Simulation summary

Task: estimate the r²SCAN result for K₂TlFeO₄ [I4̄, No. 82] (remark: not the ground state).
Answer: largest atomic spin magnetic moment 3.946 μ_B

Task: estimate the GGA-PBEsol result for In₄Al₄N₂As₅P [Cm, No. 8].
Answer: theoretical band gap Eg 0.00 eV

Task: estimate the MS-PBEl result for the (100) surface of Y₂Au₂Bi [P4/mbm, No. 127] (3.9 Å film) (remark: doubtful: it includes the strain energy of another functional's geometry).
Answer: surface energy σ 0.95 J/m²

Task: estimate the r²SCAN result for Ti-site Fe (Fe_Ti) in B2 TiRu [Pm3̄m, No. 221] (1 in 16).
Answer: unit-cell parameter a 3.062 angstrom, average distance from the dopant site to its 8 nearest neighbors 2.664 angstrom and change in average atomic volume -0.489 %

Q: What does r²SCAN give for the (110) surface of HfTiSe₄ [Imma, No. 74] (12.9 Å film)?
A: The electron affinity χ is 5.39 eV.

Q: What does HSE06 give for Fe₆Co₂PdNi₃ [P2/m, No. 10]?
A: The DOS within ~0.4 eV of EF is 0.391 states/eV per atom, the spin polarization around the Fermi energy is -49.50 % and the largest atomic spin magnetic moment is 3.291 μ_B.

Task: estimate the r²SCAN result for HfZr3Re8 [P3m1].
Answer: cell volume per atom 17.3 Å3/atom

Q: What does PET-OMat-S (machine-learned potential) give for PdNi₃ [R3̄m, No. 166]?
A: The lowest Γ-point phonon frequency excluding acoustic modes (imaginary reported as negative) is 79.45 cm^-1.

Task: estimate the r²SCAN result for Ge₂BiSbSe₅ [Cm, No. 8].
Answer: cell volume per atom 27.5 Å3/atom

Task: estimate the LDA result for Se-site P (P_Se) in YTlSSe [P6₃mc, No. 186] (1 in 8) (remark: doubtful).
Answer: net spin magnetisation per cell 0.230 μ_B and largest atomic spin magnetic moment 0.093 μ_B

Q: What does HSE06 give for Fr₂Na₃I₅ [C2/m, No. 12] (remark: doubtful: it includes the strain energy of another functional's geometry)?
A: The formation energy from the elements is -1.54 eV/atom.

Task: estimate the r²SCAN result for the (112̄0) surface of InSbO₃ [R3m, No. 160] (5.9 Å film) (remark: doubtful: the cells may differ in a second way, such as a distortion that only some of them made, so their differences needn't come from the stated change).
Answer: electron affinity χ 3.55 eV